Calculations on ScCuIn in F-43m with MS-PBEl yield a formation enthalpy of -0.32 eV atom⁻¹.
With MACE-MPA-0 (machine-learned potential), we obtain for RuCoGaGe (ruthenium cobalt gallium germanide) in F$\bar{4}$3m a formation enthalpy of -0.23 eV atom⁻¹.
With r2SCAN meta-GGA, we obtain for SrPdAu4 in F-43m a formation enthalpy of -0.44 eV atom⁻¹.
Calculations on NiC$_{2}$N$_{2}$S$_{2}$ in P$\bar{1}$ with r2SCAN+rVV10 yield a formation enthalpy of 0.05 eV atom⁻¹. As measured, NiC2N2S2 (C2/m) has a formation enthalpy of 22.8 kcal/mol (298 K).
With HSE06 hybrid DFT, we obtain for NbAgKRbO$_{4}$ in I$\bar{4}$ a formation enthalpy of -1.88 eV atom⁻¹.
Calculations on AuAg in R-3m with PET-OMat-S (machine-learned potential) yield a formation enthalpy of -0.05 eV atom⁻¹. Experimentally, Ag0.5Au0.5 (alloy, Fm-3m) has a formation enthalpy of -0.95 kcal/mol (solid solution).
With HSE06 hybrid DFT, we obtain for intermetallic MgLa in P4/nmm (remark: doubtful: it includes the strain energy of another functional's geometry) a formation enthalpy of -0.02 eV atom⁻¹. Experiment gives MgLa (ζ) a formation enthalpy of -18 kJ/mol.
Calculations on BeCu$_{2}$Cl$_{4}$ (beryllium copper chloride) in I$\bar{4}$2m with r2SCAN+D4 (remark: doubtful: it includes the strain energy of another functional's geometry) yield a formation enthalpy of -1.05 eV atom⁻¹.